HSE06 run on Sr8Te3SeH8 [C2/m] finished: mean interatomic distance between tellurium and its 20 nearest neighbouring atoms = 3.753 Å, mean interatomic distance between selenium and its 20 nearest neighbouring atoms = 3.738 Å